Simulation summary

compound, space group, method, result
MgS2, Pnnm, DFT-r2SCAN, net magnetic moment μ 0.00 μB per atom
LiVO3, R3c, "r²SCAN, at 0 K, by one route", Psp 132.8 μC/cm2
MnSi3C2N2, "P-4m2, No. 115", DFT-HSE06, calculated energy gap 2.70 eV
sulvanite Cu3TaTe4, -, DFT-HSE06, calculated energy gap 1.86 eV